First-principles data

Compound, Case, Method, Remark, Result
dissociation of adsorbed cyclo[CCHCHCHCH] into cyclo[CCCHCHCH]* and H* on Co/Si-terminated CoSi(100), -, RPBE//rev-vdW-DF2, -, "intrinsic activation energy of the surface step, from the adsorbed reactant 1.02 eV"
Al(CH3)3Cl* → Al(CH3)3* + Cl* on Al/Ir-terminated IrAl(110), -, RPBE//rev-vdW-DF2, further bonds break past the saddle, "intrinsic activation energy of the surface step, from the adsorbed reactant 0.18 eV"
CH3C(CH2)(CH3)N* dissociation into CH3C(CH3)N* and CH2* on Mo(111), -, optB88-vdW//rev-vdW-DF2, the same calculation in rev-vdW-DF2 missed its lab check, "intrinsic activation energy of the surface step, from the adsorbed reactant 0.70 eV"
decomposition of adsorbed Al(CH3)Cl2 to adsorbed AlCl2 and adsorbed CH3 on Al-terminated θ-CuAl2(001), -, r2SCAN+rVV10//rev-vdW-DF2, the same calculation in rev-vdW-DF2 missed its lab check, "intrinsic activation energy of the surface step, from the adsorbed reactant 0.57 eV; transition-state energy referenced to the vapour-phase reactant -1.07 eV"
reaction Ti(N(CH3)2)2(NH2)(Cp)* → Ti(N(CH3)2)2(Cp)* + NH2* on N/Ti-terminated TiN(100), -, RPBE//rev-vdW-DF2, -, "intrinsic activation energy of the surface step, from the adsorbed reactant 0.81 eV"
CH3OH* → CH2OH* + H* on Co/Si-terminated CoSi2(110), -, optB88-vdW//rev-vdW-DF2, the same calculation in rev-vdW-DF2 missed its lab check, "intrinsic activation energy of the surface step, from the adsorbed reactant 1.26 eV; transition-state energy referenced to the vapour-phase reactant 0.54 eV"
NH_ads → H_ads + N_ads on the (111) surface of copper, -, RPBE//rev-vdW-DF2, -, "intrinsic activation energy of the surface step, from the adsorbed reactant 2.13 eV"
the reaction Ta(NH)Br2* → TaNBr2* + H* on N-terminated ε-TaN(10-11), -, optB88-vdW//rev-vdW-DF2, the same calculation in rev-vdW-DF2 missed its lab check, "intrinsic activation energy of the surface step, from the adsorbed reactant 1.07 eV"
reaction Ti(Cp)* → Ti* + (Cp)* on Al-terminated Al3Ti(110), -, optB88-vdW//rev-vdW-DF2, the same calculation in rev-vdW-DF2 missed its lab check, "intrinsic activation energy of the surface step, from the adsorbed reactant 2.39 eV"
AlBrI3* → AlI3* + Br* on Al/Sc-terminated Al3Sc(111), -, RPBE//rev-vdW-DF2, "a lower path, on which other bonds change too, may exist", "intrinsic activation energy of the surface step, from the adsorbed reactant 0.83 eV"
Rh(CH2CHCH2)2(CH2CHCH)* dissociation into Rh(CH2CHCH2)2* and CH2CHCH* on Rh(111), -, RPBE//rev-vdW-DF2, the saddle has no imaginary mode on a rigid slab, "intrinsic activation energy of the surface step, from the adsorbed reactant 0.14 eV"
the reaction SiI2OCH(CH3)2* → CH3CH(CH3)O* + SiI2* on Si-terminated C54-TiSi2(111), -, rev-vdW-DF2, this method missed its lab check, "intrinsic activation energy of the surface step, from the adsorbed reactant 0.56 eV"
CH3C* ⟶ CH2C* + H* dissociation on the mixed Ru/Si-terminated (110) facet of RuSi (CsCl type), -, r2SCAN+rVV10//rev-vdW-DF2, the same calculation in rev-vdW-DF2 missed its lab check, "intrinsic activation energy of the surface step, from the adsorbed reactant 0.41 eV"
"loss of one Br atom from adsorbed AlBr2Cl to the surface, forming AlBrCl* and Br*, on Al-terminated Al3Ta(110)", -, rev-vdW-DF2, this method missed its lab check, "intrinsic activation energy of the surface step, from the adsorbed reactant 0.45 eV; transition-state energy referenced to the vapour-phase reactant -1.96 eV"
scission of CH2CCH2* into CH2CCH* and H* on Si-terminated MnP-type RhSi(011) (cell axes ordered b < a < c), -, r2SCAN+rVV10//rev-vdW-DF2, the same calculation in rev-vdW-DF2 missed its lab check, "intrinsic activation energy of the surface step, from the adsorbed reactant 1.08 eV; transition-state energy referenced to the vapour-phase reactant -0.99 eV"
SiO_ads → O_ads + Si_ads on the (111) surface of iridium, -, optB88-vdW//rev-vdW-DF2, the same calculation in rev-vdW-DF2 missed its lab check, "intrinsic activation energy of the surface step, from the adsorbed reactant 1.35 eV; transition-state energy referenced to the vapour-phase reactant -1.51 eV"
"loss of one H atom from adsorbed CH2C(CH2)NH2 to the surface, forming CH2C(CH2)NH* and H*, on Si-terminated NiSi2(111)", -, rev-vdW-DF2, this method missed its lab check, "intrinsic activation energy of the surface step, from the adsorbed reactant 0.79 eV"
CH2C(C)C(CH2)CH2* → CH2CCH2* + CH2CC* on Al-terminated RuAl(100), -, rev-vdW-DF2, this method missed its lab check, "intrinsic activation energy of the surface step, from the adsorbed reactant 1.39 eV"
surface dissociation step NHNH(ad) → 2 NH(ad) on tungsten(110), -, r2SCAN+rVV10//rev-vdW-DF2, the same calculation in rev-vdW-DF2 missed its lab check, "intrinsic activation energy of the surface step, from the adsorbed reactant 0.17 eV; transition-state energy referenced to the vapour-phase reactant -4.07 eV"
"loss of one H atom from adsorbed CH3OH to the surface, forming CH2OH* and H*, on Si-terminated Mo3Si(110)", -, r2SCAN+rVV10//rev-vdW-DF2, "the same calculation in rev-vdW-DF2 missed its lab check; the barrier may be too low, as DFT didn't follow the whole path", "intrinsic activation energy of the surface step, from the adsorbed reactant 1.44 eV; transition-state energy referenced to the vapour-phase reactant 0.60 eV"
reaction Ni(iPr-amd)* → Ni* + iPr-amd* on Al/Ni-terminated NiAl(110), "iPr-amd: N,N'-diisopropylacetamidinate", rev-vdW-DF2, this method missed its lab check, "intrinsic activation energy of the surface step, from the adsorbed reactant 0.93 eV"
HCN* → CN* + H* on Al/Rh-terminated RhAl(110), -, optB88-vdW//rev-vdW-DF2, the same calculation in rev-vdW-DF2 missed its lab check, "intrinsic activation energy of the surface step, from the adsorbed reactant 0.83 eV; transition-state energy referenced to the vapour-phase reactant -0.37 eV"
*CH4 → *CH3 + *H over Ru(10-15), -, RPBE//rev-vdW-DF2, -, "intrinsic activation energy of the surface step, from the adsorbed reactant 0.66 eV; transition-state energy referenced to the vapour-phase reactant 0.75 eV"
reaction cyclo[CH(SiCl2)CHCHCHCH]* → (Cp)* + SiCl2* on Ni/Si-terminated NiSi(111), -, r2SCAN+rVV10//rev-vdW-DF2, "the same calculation in rev-vdW-DF2 missed its lab check; the barrier may be too low, as DFT didn't follow the whole path", "intrinsic activation energy of the surface step, from the adsorbed reactant 0.64 eV"